| formula | symmetry | case | theory | remark | result |
|---|---|---|---|---|---|
| a-InGaZnO (In:Ga:Zn = 1:3:2) | - | In atom (bonded to 6 O; 2.42 Å from the defect) at interstitial H (charge +1; as a hydroxyl; nearest metals Zn at 2.4 Å, In at 2.4 Å, Zn at 2.5 Å, Zn at 2.7 Å and Zn at 2.7 Å) | LAK on r2SCAN geometries | such values missed their lab check, which had only other elements; a learned potential made the glass | quadrupole coupling C_Q of ¹¹⁵In 263 MHz |
| bixbyite In2O3 | Ia-3 | interstitial O next to interstitial O, charge +1, spin 1/2, about C1 symmetry | r2SCAN on HSE06 geometries | - | net spin on all the In atoms 0.00 electrons; net spin on all the O atoms 1.00 electrons |
| a-SiO₂ (4.1 OH/nm²) | - | N atom (in a molecule with no bond to the surface; bonded to 2 C and Si) of intact adsorbed SiH2(NEt2)2, surface coverage 0.69 nm⁻² | PBEsol ΔSCF on r2SCAN+rVV10 geometries | its lab check passed, but had no case like this; one small patch, and a learned potential made the glass; the surface is metastable, as it has a lower form | core-level N 1s binding energy (from the vacuum level of the adsorbate-free surface, calibrated to one measured line) 403.61 eV |
| gaseous CoCl(CO) | - | name: carbonylchlorocobalt | PBE0-D3(BJ)//ωB97X-D3(BJ) | not checked against measurements; the double hybrid and the other functionals disagree | vertical electron affinity 1.39 eV |
| Pca2₁ ZrO₂ | - | (111) film, -3% epitaxial strain | r2SCAN+rVV10 | - | effective coordination number of Zr 6.7; mean bond length of Zr 2.124 Å; effective coordination number of O 3.4; mean bond length of O 2.123 Å |
| the reaction cyclo[C(O)CCHCHCHCCH2CH2]* → CCHCHCHCCH2CH2CO* on Rh(211) | - | - | harmonic transition-state theory on optB88-vdW//rev-vdW-DF2 | the same calculation in rev-vdW-DF2 missed its lab check on barriers | log10 of the forward rate constant in s⁻¹ (200 °C) 2.5; log10 of the forward rate constant in s⁻¹ (300 °C) 4.3; log10 of the forward rate constant in s⁻¹ (400 °C) 5.6; log10 of the backward rate constant in s⁻¹ (300 °C) 0.0 |
| diffusion of Ni along the fcc Cu Σ5 (210)[001] symmetric tilt GB | - | - | r2SCAN | this method missed its lab check | segregation energy from its most stable site in bulk Cu (negative if bound) 0.00 eV |
| AlIr | Pm3̄m, no. 221 | freestanding nanowire (growth direction [110], diameter 1.84 nm), wire stoichiometry Al₄₂Ir₄₂, 84 atoms in the 1D unit cell | r2SCAN | - | share of the bulk's bonds lost in the ideal cut (bonds of up to 3.11 Å) 15 %; share of undercoordinated atoms in the ideal cut 48 % |
| Mo(110)-(2×1)-O (θ = 1/2, 3-fold hollow sites) | - | O atom (bonded to H and S; donating an H bond to O) of intact adsorbed MeSO3H, surface coverage 0.89 nm⁻² | r2SCAN ΔSCF on r2SCAN+rVV10 geometries | its lab check passed, but had no case like this; at best metastable, as a reacted form is lower | core-level O 1s binding energy (from the Fermi level, calibrated to one measured line) 533.24 eV |
| interstitial H near the interface of nitrided SiO2 on 4H-SiC(11-20) | - | 1.5 Å into the 4H-SiC from interface 2, bonded to 1 N at charge +1, bonded to 2 Si at charge -1, Fermi level at the VBM of 4H-SiC, against H2 molecules | HSE06 | one site in one model; not checked against measurements | formation energy (charge +1) 0.14 eV; formation energy (charge 0) 2.23 eV |
| alpha-Al₂O₃ | R3̄c, no. 167 | C interstitial defect (Cᵢ), defects of charge +4 at 1×10²⁰ cm⁻³, no scattering by free electrons or holes, mean over crystal directions | PBEsol (partly with r2SCAN force constants) + T-matrix and Boltzmann transport | the same calculation in r2SCAN missed its lab check on dopants that give free carriers; the defect's scattering is probably a little low | lattice thermal conductivity at 300 K (free paths limited by boundaries to 20 nm) 9.51 W/(m K); lattice thermal conductivity at 300 K (free paths limited by boundaries to 100 nm) 15.1 W/(m K); lattice thermal conductivity at 300 K (free paths limited by boundaries to 1000 nm) 22.7 W/(m K) |
| the gas-phase dissociative ionization e⁻ + SiH3(hfac) → SiH2(hfac) + H⁺ + 2 e⁻ | - | hfac: hexafluoroacetylacetonato | PBE0-D3(BJ)//ωB97X-D3(BJ) | not checked against measurements | thermochemical threshold energy at 0 K 15.14 eV |